Task: estimate the r2SCAN result for an O atom (bonded to 1 In, 1 Ga and 1 Zn; 2.28 Å from the defect) at interstitial H (charge -1; as a hydroxyl; nearest metals Zn at 2.4 Å, Zn at 2.4 Å, Ga at 2.5 Å, In at 2.9 Å and Ga at 2.9 Å) in amorphous InGaZnO4 of low density (5.53 g/cm³) (remark: such values missed their lab check; a learned potential made the glass; metals trap two of the electrons, and in HSE06 such forms are almost never as stable as charge +1; includes a lasting rearrangement of the glass).
Answer: C_Q(¹⁷O) 4.78 MHz and asymmetry parameter of the nuclear quadrupole interaction 0.56

Task: estimate the transition-state theory on r2SCAN+rVV10 result for the reaction MoO2Cl2 → MoO2Cl* + Cl* at a full inhibitor layer of butanoic acid (bound by nPrCOOH → C4H7O* + O* + ½ H2; 3.9 per nm²), less one molecule per cell, on clean Mo(110) (in-plane cell area 1.54 nm², pressure of the gas 10 Pa) (remark: not checked against measurements; the product can fall back, so it assumes a further step that takes 1 s; with estimated vibrations).
Answer: log10 of the net rate per site in s⁻¹ at 250 °C, for this reaction in the absence of competing ones -3.8, log10 of the net rate per site in s⁻¹ at 400 °C, for this reaction in the absence of competing ones -3.0 and log10 of the net rate per site in s⁻¹ at 550 °C, for this reaction in the absence of competing ones -2.4

Task: estimate the r2SCAN+rVV10 result for the reaction La-O + NH3 → La-NH2 + H-O of one molecule with one La-O bond in LaAlO₃ in non-crystalline form (at one 2.59 Å bond picked as typical, with the attacked La bonded to 7 O, and the leaving O to 1 Al and 3 La at angles of 92°, 99° and 102° to the bond, at the transition state) (remark: a learned potential made the glass; other bonds change too; a higher saddle may lie on the way).
Answer: imaginary frequency ωi of the unstable mode in an otherwise rigid glass 307 cm⁻¹, distance between the attacked La and the leaving O 2.90 Å, La(attacked)–N(molecule) distance 2.87 Å, interatomic distance between the reacting molecule's N and the migrating H 1.46 Å and distance of the transferred hydrogen atom from the leaving oxygen atom 1.13 Å

Q: What does transition-state theory on HSE06-D3(BJ)//r2SCAN+rVV10 give for the reaction SiH2Br2(g) → SiH2Br* + Br* (dissociative adsorption) at two bonded surface atoms (bare Si and bare Si) on Si(110) slab with the remaining surface sites capped by H atoms (cell area 1.25 nm²) (remark: r2SCAN+rVV10 missed its lab check on barriers)?
A: The log10 of the reaction rate per free site (s⁻¹) from the gas phase at 1 Torr and 600 °C is 4.1, the log10 of the reaction rate per free site (s⁻¹) from the gas phase at 1 Torr and 800 °C is 3.6 and the log10 of the reaction rate per free site (s⁻¹) from the gas phase at 1 Torr and 1000 °C is 3.2.

Q: What does r2SCAN give for the (111) ISF in cubic Ir (space group Fm3̄m) (biaxially compressed by 2% in the plane) (remark: rough)?
A: The excess volume per unit fault area, ΔV/A is 0.03 Å.

Task: estimate the r2SCAN+rVV10 result for the reaction Hf(NH3)2* + 4 F* → HfF4(NH3)2(g) at the added Hf atom (originally bonded to 6 F) on HfF₄(100) plus one HfF₄ unit (1.52 nm² supercell) (remark: not checked against measurements).
Answer: energy cost of releasing the etch product from the surface into the gas phase 3.44 eV

Task: estimate the optB88-vdW//r2SCAN+rVV10 result for the reaction [S]* + HfCp(OMe)3 → OMe* + [S]Hf(C5H5)(OMe)2 (HfCp(OMe)3 = (cyclopentadienyl)trimethoxohafnium) at a full inhibitor layer of butanethiol (bound by BuSH → C4H9* + S* + ½ H2; 2.7 per nm²) on clean W(110) (surface cell area 1.48 nm²) (remark: not checked against measurements).
Answer: reaction energy to the fully separated products, referenced to the separated reactants 3.81 eV

Q: What does DD-PBE0 on HSE06 geometries give for a vacancy of Hf next to a vacancy of O in monoclinic HfO2 (space group P21/c) (charge -1, spin 1/2, on the O site with 3 Hf at a mean 2.08 Å, about C1 symmetry, nucleus: Hf with 7 O at 2.04 to 2.26 Å, 4.6 Å from the atom with the most spin) (remark: this charge is never the stable one; the isotropic part lacks core polarization)?
A: The isotropic hyperfine coupling constant of ¹⁷⁷Hf is 2.53 MHz and the ¹⁷⁷Hf anisotropic hyperfine parameter b (A∥ = a + 2b) is 0.74 MHz.

Task: estimate the r2SCAN+rVV10 result for the reaction O-H* + Si2H6 → O-SiH3* + SiH4 on SiOCH, modeled as methylated amorphous SiO₂ with 2.8 Si-CH₃ and 1.4 OH per nm² (surface cell area 1.45 nm²) (remark: one patch of a glass that a learned potential made; the slab may have a lower form).
Answer: Si–O bond length of the newly formed bond in the product 1.64 Å

Q: What does RPBE//rev-vdW-DF2 give for the elementary step C₂H₆* → C₂H₅* + H* on the Si-terminated (210) surface of TiSi (cell with b < c < a)?
A: The apparent activation energy relative to the gas-phase reactant is 1.46 eV.

Q: What does HSE06 (partly with r2SCAN force constants) + T-matrix and Boltzmann transport give for Ga incorporated on the Zn sublattice in B4 ZnO (net charge +1 per defect, number density 1 x 10^20/cm^3, scattering by free charge carriers excluded) (remark: the same calculation in r2SCAN missed its lab check on dopants that give free carriers; the defect's scattering is probably a little low; the longest shear waves are probably too slow)?
A: The avg. phonon-defect relaxation rate 1/τ_def (f = 0.5 THz) is 0.0061 ns⁻¹ and the avg. phonon-defect relaxation rate 1/τ_def (f = 1 THz) is 0.086 ns⁻¹.

Q: What does transition-state theory on r2SCAN+rVV10 give for a single In adatom on uncoated InAs(110) (remark: this method missed its lab check on barriers)?
A: The jump rate per path in the next-easiest direction after the easiest at 25 °C is 1500 s⁻¹, the jump rate per path in the next-easiest direction after the easiest at 100 °C is 95000 s⁻¹, the jump rate per path in the next-easiest direction after the easiest at 250 °C is 1.1e+07 s⁻¹ and the jump rate per path in the next-easiest direction after the easiest at 400 °C is 1.5e+08 s⁻¹.

Q: What does r2SCAN+rVV10 give for SiH2Cl2 adsorbed on β-Si3N4(0001) with 6.0 NH2 and 6.0 NH per nm² (coverage 0.67 per nm², intact)?
A: The total Bader charge summed over the adsorbate atoms, net of nuclear charge is -0.06 e and the E_vac(after adsorption) − E_vac(before adsorption) is 0.50 eV.

Task: estimate the rev-vdW-DF2 result for SiCl adsorbed on (100)-oriented, Co/Si-terminated CoSi after prior adsorption of 10.2 O atoms per nm² (supercell area of 1.17 nm²) (remark: this method missed its lab check on clean surfaces; the surface itself rearranges; the layer rearranges into a lower form than its reference; an adsorbed state may be short-lived; the layer has a lower arrangement that the search missed; may include a further rebuilding of the surface).
Answer: E_form (ref. SiH₄(g), HCl(g), H₂(g)) -1.74 eV and weakening of adsorption relative to the clean surface (positive if weaker) -0.23 eV

Q: What does PBE0-D3(BJ)/SMD//B3LYP-D4 with 12 explicit outer waters give for the aqueous equilibrium [Sb(OH)3] + HSO4⁻ + H2O + H⁺ ⇌ [Sb(SO4)(OH)(H2O)3] (ligand, in any protonation state: sulfate) (remark: not checked against measurements, and ωB97M-V/SMD's mean absolute error on binding constants is 1.8 log units)?
A: The log K at 25 °C is -0.6.

Q: What does HSE06 give for Pt incorporated on the In sublattice in zinc blende InP (space group F4̄3m)?
A: The shortest Pt–P separation, defect charge -2 is 2.34 Å and the platinum displacement from the lattice site in the -2 charge state is 0.03 Å.